According to r²SCAN and r²SCAN+rVV10, monoclinic ordered CdSnSb0.5P1.5 in C2, #5 has a highest polar longitudinal frequency of 344 cm-1.